free-standing Hf0.5Zr0.5O2 slab (parent phase: polar orthorhombic Pca21, orientation: (001), cation layers: 6), polarization along c, alternating Hf and Zr planes, 1 F⁻ adsorbed on the positive surface and as many O replaced by F on the negative surface per 26 Å² cell; r²SCAN+rVV10 (remark: not checked against measurements); average Bader charge per cation in cation layer 1 from the P+ surface 2.64 e; average Bader charge per cation in cation layer 2 from the P+ surface 2.67 e; average Bader charge per cation in cation layer 3 from the P+ surface 2.67 e; average Bader charge per cation in cation layer 4 from the P+ surface 2.67 e; average Bader charge per cation in cation layer 5 from the P+ surface 2.67 e; average Bader charge per cation in cation layer 6 from the P+ surface 2.64 e